DFT results

Q: What does r²SCAN+rVV10 give for (NO2)SbF6 (nitronium hexafluoroantimonate) [Cmmm, No. 65]?
A: The formation energy per atom is -1.8 eV/atom.

Task: estimate the r²SCAN+rVV10 result for K2ThSe3 [C2/m].
Answer: formation energy per atom -1.9 eV/atom

Q: What does r²SCAN give for Ta3GaSi [Cmmm]?
A: The formation energy per atom is -0.5 eV/atom.

Q: What does r²SCAN give for CsHg(CO3)2 [C2/c, No. 15]?
A: The formation energy per atom is -1.2 eV/atom.

Q: What does r²SCAN give for Rb3InO3 [C2/m, No. 12]?
A: The formation energy per atom is -1.5 eV/atom.

Task: estimate the r²SCAN result for SrIrIn3Ga [Pmma, No. 51].
Answer: formation energy per atom -0.5 eV/atom

Q: What does r²SCAN+rVV10 give for Tl2YP2S7 [C2/c, No. 15]?
A: The formation energy per atom is -0.9 eV/atom.

Task: estimate the r²SCAN+rVV10 result for BaCeAgTe2Se [Cmcm, No. 63].
Answer: formation energy per atom -1.6 eV/atom

Q: What does r²SCAN+rVV10 give for NaTlOsBr6 [P-31c, No. 163]?
A: The formation energy per atom is -0.7 eV/atom.

Task: estimate the r²SCAN+rVV10 result for KMg2(HPO4)(PO4)·15H2O [P1].
Answer: formation energy per atom -1.4 eV/atom

Task: estimate the r²SCAN+rVV10 result for Pb3SbBr3 [P21/m, No. 11].
Answer: formation energy per atom -0.7 eV/atom

Task: estimate the r²SCAN result for TmCuPb [P63mc, No. 186].
Answer: formation energy per atom -0.5 eV/atom

Task: estimate the r²SCAN result for YNi2Ga2 [I4/mmm, No. 139].
Answer: formation energy per atom -0.6 eV/atom

Q: What does r²SCAN give for KCu2H3 [Cmcm]?
A: The formation energy per atom is -0.1 eV/atom.

Task: estimate the r²SCAN result for Ti3Ni2Zn [P4/mmm, No. 123].
Answer: formation energy per atom -0.3 eV/atom

Q: What does r²SCAN give for MgZr5Ru4 [P4/mmm]?
A: The formation energy per atom is -0.5 eV/atom.